Crystal & Symmetry & Case & Theory & Remark & Result \\
\hline
cubic La₂O₃ & - & interstitial Ag & DD-RSH-CAM & this charge state isn't settled & closest silver–oxygen distance, charge state -2 2.79 Å; closest silver–oxygen distance, charge state -3 2.82 Å \\
w-AlN & - & complex formed by Hf incorporated on the Al sublattice and Mg incorporated on the Al sublattice, charge -1, spin 1/2, about Cs symmetry, nucleus: N with 4 Al at 1.87 to 1.91 Å, 3.66 Å from the atom with the most spin, mean of 2 alike & PBEsol on HSE06 geometries & - & ¹⁴N isotropic hyperfine coupling constant 18.1 MHz; dipolar hyperfine coupling T of ¹⁴N (A∥ = A_iso + 2T) 0.80 MHz; ¹⁴N NQCC -0.10 MHz; ∫(ρ↑ − ρ↓) dV over the atom's Voronoi cell 0.034 electrons \\
α-cristobalite SiO2(101) with 4.9 single silanols per nm² & - & band of the Si-O stretch of OH bonded to Si (mixed with the motion of the slab's own bonds; the higher in wavenumber of 2 such; one mode per cell) at the reacting site before the step Al-O-H* + HfCl4 → Al-O-HfCl3* + HCl (earlier: AlMe3 monomer binds at O-H and loses Me as CH4, then H2O replaces the grafted group's Me with OH, releasing CH4 (twice)), 1.6 nm² cell & r²SCAN+rVV10 & - & ⟨d⟩ of the stretching bonds 1.615 Å; Cartesian interatomic force constant along the bond 29.0 eV/Å²; relative contribution of the named vibration to the band 72 % \\
the reaction CH3CH2OH* → CH2CH2OH* + H* on Mo(110) precovered with 2.3 acac per nm² & - & 1.75 nm² cell, acac: acetylacetonate & RPBE//rev-vdW-DF2 & the layer has a lower arrangement that the search missed; the reactant is unbound in this method, so this means little & intrinsic activation energy of the surface step, from the adsorbed reactant 1.20 eV \\
amorphous In-Ga-Zn-O (In:Ga:Zn = 3:1:1) & - & O atom (bonded to 3 In, 1 Ga and 1 Zn at 2.09 to 2.29 Å), defect-free, quenched sample 7 & DFT (r2SCAN) & such values missed their lab check; a learned potential made the glass & ¹⁷O quadrupole coupling C_Q (eQV_zz/h) 1.42 MHz; asymmetry ηQ of the quadrupole coupling tensor 0.78 \\
ZB GaAs & - & complex formed by Cu incorporated on the Ga sublattice and interstitial H, charge -1, atom: As with 1 Cu at 2.32 Å and 3 Ga at 2.42 Å, 2.3 Å from the defect & r²SCAN ΔSCF & such values missed their lab check; one k-point can split like atoms by about 0.3 eV & As 3d binding energy shift with respect to the pristine bulk -0.66 eV; As 3d BE shift due to initial-state effects, relative to the perfect lattice -0.68 eV; final-state term of the As 3d CLS (referenced to the defect-free bulk) 0.02 eV \\
Fe_6 cluster on the clean MgO(100) surface & - & unreacted with the surface & DFT (PBEsol) & the same calculation in r2SCAN+rVV10 missed its lab check; the flat form isn't level & energy of the heaped or upright form relative to the flat-lying form -1.89 eV \\
bare Si(111), with adatoms and rest atoms (2×2) & - & surface Si atom (bonded to 3 Si, and to Zr of the adsorbate; 1.1 Å below the adsorbate-free surface's top heavy atom) beside reacted ZrCl4 (split into Cl3Zr (on Si) and Cl (on Si)), coverage 0.65 per nm² & HSE06 ΔSCF on r²SCAN+rVV10 geometries & its lab check passed, but had no case like this; the real surface's full reconstruction is left out; other products may be lower & Si 2p3/2 core ionization energy (relative to the vacuum level of the surface with no adsorbate, calibrated using one experimental peak) 103.94 eV; Si 2p3/2 BE shift from the substrate signal -0.17 eV \\
amorphous SnO₂ network & - & reaction Sn-O + CH3OH → Sn-OCH3 + H-O of one molecule with one Sn-O bond, at one 1.92 Å bond picked for a low transition state, with the attacked Sn bonded to 6 O, and the leaving O to 2 Sn at an angle of 140° to the bond, with the molecule beside it, before it reacts & r²SCAN+rVV10 & a learned potential made the glass; other bonds change too & interatomic distance from the attacked Sn center to the leaving-group O 1.93 Å; interatomic distance from the attacked Sn center to the O of the reacting molecule 4.15 Å; r(O_mol···H_transferred) 1.12 Å; O···H distance (leaving atom to transferred atom) 3.90 Å \\
near-interface O_i at the GaN(0001)/Al₂SiO₅ interface & - & 0.4 Å into the amorphous Al2SiO5 from interface 2, the N face, (000-1), of GaN against Al2SiO5, bonded to 1 H + 1 N at charge 0, bonded to 2 Al at charge -2 & DFT (r2SCAN) & one site in one model; shallow levels aren't counted; includes a wider rearrangement of the stack; the defect moves or rebonds away from this site & stable charge state at the VBM of GaN 0.00 e; q(EF = E_CBM), GaN -2 e \\
amorphous In-Ga-Zn-O (In:Ga:Zn = 1:2:1) & - & O atom (bonded to 2 In and 2 Ga at 1.83 to 2.50 Å), defect-free, quenched sample 7 & DFT (r2SCAN) & such values missed their lab check; a learned potential made the glass & ¹⁷O quadrupole coupling C_Q (eQV_zz/h) -3.33 MHz; asymmetry ηQ of the quadrupole coupling tensor 0.83 \\
zinc-blende CdTe & - & Pd incorporated on the Cd sublattice, net spin 3 μB at charge +1 and 2 μB at charge 0 & DD-r²SCAN & such values missed their lab check & FWHM at 0 K of the luminescence from electron capture by a centre of charge +1 0.09 eV \\
a shorted capacitor of polar (Pca21) Hf0.5Zr0.5O2 (001) between Ti-ended TiN(111) electrodes & - & 8 cation planes thick, ordered alloy, rock-salt TiN strained to fit the film, single domain, polarization counted from cubic fluorite, with Ga in place of all the outermost cations and 1/2 O removed for each outermost cation at its top interface, polarized away from the top interface & RPBE on r²SCAN+rVV10 geometries & the same calculation in HSE06 missed its lab check; an interface reacted; the film became distorted at an interface & electron SBH at the interface on the tail side of the polarization vector 1.97 eV; φBn at the interface where P points from the film into the electrode 0.30 eV; p-type Schottky barrier with polarisation pointing away from the interface 2.21 eV; p-type Schottky barrier with polarisation pointing towards the interface 3.89 eV \\
As-vacancy defect near the interface of pseudomorphically strained Al₀.₂₅Ga₀.₇₅As on GaAs(001) & - & 7.8 Å into the Al0.25Ga0.75As from interface 2, at a site bonded to 1 Al + 3 Ga & hybrid DFT (HSE06) & one site in one model; shallow levels aren't counted & stable charge state at the VBM of GaAs 1 e; q(EF = E_CBM), GaAs -3 e \\
isolated Co adatom on Cu(100) with 25% W in the top layer & - & - & RPBE & the same calculation in r2SCAN+rVV10 missed its lab check on metal adatoms; the adatom is metastable, as it's lower once it enters or rearranges the surface; the adatom is partly embedded, or the surface buckles under it; the added element's arrangement is assumed & energy change on adsorbing an isolated atom on the surface (negative if bound) -4.370 eV \\
C & Fd3̄m, No. 227 & He interstitial at the 90° Shockley partial dislocation, Burgers vector 1/6⟨112⟩, line along ⟨110⟩, glide plane (111), core structure: glide set, with the double-period reconstruction, one defect per 10.1 Å of line & dielectric-dependent r²SCAN hybrid on r²SCAN geometries & the same calculation in r2SCAN missed its lab check in Si & defect–dislocation interaction energy at defect charge q = 0, with attraction counted as positive 2.79 eV \\